Simulation summary

With PBEsol, we obtain for wurtzite MnN ((0001) in-plane biaxial strain of +2%) a net moment of 0.6 μB per atom.
With r2SCAN, we obtain for K2MgFeF6 (space group Cmmm) a net moment of 0.4 μB per atom.
Calculations on TaNb3N4 (space group P3m1) with LDA yield a lattice constant a of 2.944 Å, a lattice constant c of 11.14 Å, a density of 10.25 g/cm³, a mean distance to the nearest neighbour of 2.181 Å, a shortest distance from Nb to its first shell of neighbours of 2.172 Å and a longest distance from Nb to its first shell of neighbours of 2.248 Å.
Calculations on Sn3SiO8 (space group R-3) (+2.4% biaxial strain in the (0001) plane, other dimensions held) with PBEsol (remark: without LO-TO splitting) yield a top optical phonon of 669 cm⁻¹.
Calculations on ordered Hg0.5Zn0.5S0.5Te0.5 (space group R3m) with PET-OMat-S (machine-learned potential) yield a bulk modulus of 44 GPa.
With MACE-MPA-0 (machine-learned potential), we obtain for Mg2TiGeO6 (space group R3) (+1.6% uniaxial deformation along [0001]) a volume of 10 Å³ per atom.
Calculations on Ba3Bi2O6 (space group I4/mmm) with PBEsol yield a hole mass (harmonic mean over directions) of 0.193 m_e.
With HSE03, we obtain for an atomically thin sheet of ScCl3 a theoretical smallest direct gap of 5.235 eV.
Calculations on CoNiSi4 (space group P4/mmm) (at 1.5 gigapascals) with PBEsol yield a volume of 13 Å³ per atom.
With LDA, we obtain for Li2BiNbO6 (space group R3) (remark: doubtful) a hole mass (harmonic mean over directions) of 2.151 m_e.
Calculations on Ba2NbSnO6 (space group P4/mmm) with PET-OMat-S (machine-learned potential) yield a volume of 15 Å³ per atom.
With PBEsol, we obtain for Ba2RuNbO6 (space group Fm-3m) a density of states within about 0.2 eV of the Fermi level of 0.369 states/eV per atom, a spin polarisation near the Fermi level of -68.12 % and a largest spin moment on one atom of 0.683 μB.
With PBEsol, we obtain for Sr2FeVO6 (space group P4/mmm) a lattice constant a of 3.812 Å, a lattice constant c of 7.600 Å, a density of 5.685 g/cm³, a mean distance to the nearest neighbour of 2.036 Å, a shortest distance from O to its first shell of neighbours of 1.850 Å and a longest distance from O to its first shell of neighbours of 1.950 Å.
With PBEsol, we obtain for AuPd3 (space group I4/mmm) a density of states within about 0.2 eV of the Fermi level of 1.450 states/eV per atom and a mean Fermi velocity of 2.516 10⁵ m/s.
Calculations on Na (space group P63/mmc) with r2SCAN (remark: doubtful) yield a mean Fermi velocity of 10.92 10⁵ m/s.
With r2SCAN, we obtain for Bi4O4TeSe (space group Cmmm) (+2% uniaxial deformation along [010]) a longest distance from Te to its first shell of neighbours of 3.932 Å and a mean transverse strain of -0.374 %.
Calculations on Ti2WMoSi4 (space group Pm) with RPBE yield a density of states within about 0.2 eV of the Fermi level of 0.549 states/eV per atom.
Calculations on ordered PtGe0.5Si0.5 (space group Pmn21) (-0.75% uniaxial deformation along [010]) with PET-OMat-S (machine-learned potential) yield a volume of 16 Å³ per atom.
With r2SCAN, we obtain for ZrTi6N7 (space group C2/m) ((001) in-plane biaxial strain of -0.8%) a longest distance from Ti to its first shell of neighbours of 2.191 Å and a strain normal to the (001) plane of 0.516 %.
With rev-vdW-DF2, we obtain for ZnBi2Te4 (space group R-3m) (remark: doubtful: the gap is so narrow that the bands may be crossed or inverted) a theoretical band gap of 0.0 eV.
With optB88-vdW, we obtain for ordered In0.375Al0.625P (space group Cm) (remark: doubtful) a mean electron mass of 0.36 electron masses.
With LDA, we obtain for MnCoPtPd (space group Pmmm) a volume of 13 Å³ per atom.
With LDA, we obtain for Na2TeO (space group P31m) (remark: doubtful: it includes the strain energy of another functional's geometry) an energy of formation of -1.0 eV per atom.
Calculations on ordered MoS0.25Se1.75 (space group Cm) ((100) in-plane biaxial strain of +2.4%) with PBE+D3(BJ) yield a volume of 20 Å³ per atom.